CaNi2P2 (I4/mmm) / r2SCAN+rVV10 / D(E) averaged from about 0.2 eV below to about 0.2 eV above EF 0.422 states/eV per atom
PdRu4Si5 (P4/mmm) / r²SCAN / D(E) averaged from about 0.2 eV below to about 0.2 eV above EF 0.181 states/eV per atom